{"formula": "(10-14) rhombohedral CaLaO2 surface", "sg": "R-3m", "xc": "DFT (r2SCAN)", "work function φ [eV]": 2.5}
{"formula": "(01-15) rhombohedral Ge3Te4 surface", "sg": "R-3m", "xc": "r²SCAN+rVV10", "work function φ [eV]": 4.7}
{"formula": "(100) tetragonal NbV3Re4 surface", "sg": "I4/mmm", "xc": "DFT (r2SCAN)", "work function φ [eV]": 4.8}
{"formula": "(001) monoclinic CeCoGa surface", "sg": "C2/m", "case": "treated as non-magnetic", "xc": "DFT (PBEsol)", "work function φ [eV]": 2.6}